crystal  space group  method  total magnetic moment per atom [μB per atom]
Au₂ThGe₂  I4/mmm  PBE  0.0